Within r²SCAN, LaRuIn [C2/m] is found to have a free-carrier plasma energy without interband screening of 2.99 eV, a minimum principal-axis bare plasma energy ħω_p,min of 2.77 eV, a lowest-energy plasmon of 12.54 eV, a plasmonic quality factor −ε1/ε2 at 633 nm of 0.08, a solar absorptance at zero transmittance of 41 % and a daylight transmittance of a 10 nm film of 21 %.
Sr3Ga11 [Immm] was studied in r²SCAN, where its free-carrier plasma energy without interband screening equals 4.83 eV, its minimum principal-axis bare plasma energy ħω_p,min equals 4.11 eV, its lowest-energy plasmon equals 12.86 eV, its plasmonic quality factor −ε1/ε2 at 633 nm equals 0.20, its solar absorptance at zero transmittance equals 32 % and its daylight transmittance of a 10 nm film equals 17 %.
Within r²SCAN, HfCo6Ge6 [P6/mmm] is found to have a free-carrier plasma energy without interband screening of 3.46 eV, a minimum principal-axis bare plasma energy ħω_p,min of 2.21 eV, a solar absorptance at zero transmittance of 46 %, a daylight transmittance of a 10 nm film of 28 % and a mean imaginary part of the interband dielectric function from 800 to 2500 nm of 31.
Sr3Mg2Ga4 [C2/m] was studied in r²SCAN, where its free-carrier plasma energy without interband screening equals 3.18 eV, its minimum principal-axis bare plasma energy ħω_p,min equals 2.44 eV, its lowest-energy plasmon equals 11.16 eV, its solar absorptance at zero transmittance equals 44 %, its daylight transmittance of a 10 nm film equals 25 % and its hyperbolic bandwidth equals 0.00 eV.
Within r²SCAN, Mn2TaGa [Fm-3m] is found to have a free-carrier plasma energy without interband screening of 3.95 eV, a lowest-energy plasmon of 19.23 eV, a solar absorptance at zero transmittance of 46 %, a daylight transmittance of a 10 nm film of 27 % and a mean imaginary part of the interband dielectric function from 800 to 2500 nm of 30.
Within r²SCAN, Zr2PdAl3 [R-3m] is found to have a free-carrier plasma energy without interband screening of 3.80 eV, a minimum principal-axis bare plasma energy ħω_p,min of 3.75 eV, a lowest-energy plasmon of 16.59 eV, a plasmonic quality factor −ε1/ε2 at 633 nm of 0.09, a solar absorptance at zero transmittance of 43 % and a daylight transmittance of a 10 nm film of 27 %.
Within r²SCAN, Ag2Zn4Al3 [C2/m] is found to have a free-carrier plasma energy without interband screening of 6.70 eV, a minimum principal-axis bare plasma energy ħω_p,min of 6.10 eV, a lowest-energy plasmon of 12.49 eV, a plasmonic quality factor −ε1/ε2 at 633 nm of 0.87, a solar absorptance at zero transmittance of 21 % and a daylight transmittance of a 10 nm film of 11 %.
Pd3AgHg2 [Cmmm] was studied in r²SCAN, where its free-carrier plasma energy without interband screening equals 6.15 eV, its minimum principal-axis bare plasma energy ħω_p,min equals 5.46 eV, its plasmonic quality factor −ε1/ε2 at 633 nm equals 0.37, its solar absorptance at zero transmittance equals 36 %, its daylight transmittance of a 10 nm film equals 30 % and its hyperbolic bandwidth equals 0.00 eV.
Within r²SCAN, Ca2MgAu4Sn3 [P-4m2] is found to have a free-carrier plasma energy without interband screening of 5.03 eV, a minimum principal-axis bare plasma energy ħω_p,min of 4.87 eV, a lowest-energy plasmon of 11.65 eV, a plasmonic quality factor −ε1/ε2 at 633 nm of 0.16, a solar absorptance at zero transmittance of 39 % and a daylight transmittance of a 10 nm film of 32 %.
Within r²SCAN, Sc6Sn2C [Fm-3m] is found to have a free-carrier plasma energy without interband screening of 2.53 eV, a lowest-energy plasmon of 14.29 eV, a solar absorptance at zero transmittance of 56 %, a daylight transmittance of a 10 nm film of 32 % and a mean imaginary part of the interband dielectric function from 800 to 2500 nm of 19.
Sc2RuGa [P4/mmm] was studied in r²SCAN, where its free-carrier plasma energy without interband screening equals 4.71 eV, its minimum principal-axis bare plasma energy ħω_p,min equals 4.27 eV, its lowest-energy plasmon equals 14.45 eV, its solar absorptance at zero transmittance equals 45 %, its daylight transmittance of a 10 nm film equals 26 % and its hyperbolic bandwidth equals 0.00 eV.
Within r²SCAN, NiRuZnSn [F-43m] is found to have a free-carrier plasma energy without interband screening of 5.00 eV, a lowest-energy plasmon of 18.19 eV, a plasmonic quality factor −ε1/ε2 at 633 nm of 0.28, a solar absorptance at zero transmittance of 45 %, a daylight transmittance of a 10 nm film of 35 % and a mean imaginary part of the interband dielectric function from 800 to 2500 nm of 24.